amorphous HfO2 surface with an OH density of 6.7 nm⁻², reaction O-H* + Ge2H6 → O-GeH3* + GeH4, lateral cell area: 1.19 nm² / ωB97M-V//r2SCAN+rVV10 (remark: not checked against measurements; one patch of a glass that a learned potential made) / final-state energy with products adsorbed, relative to reactants at infinite separation -0.50 eV / net reaction energy with reactants and products at infinite separation 0.00 eV / desorption energy of the gaseous by-product 0.50 eV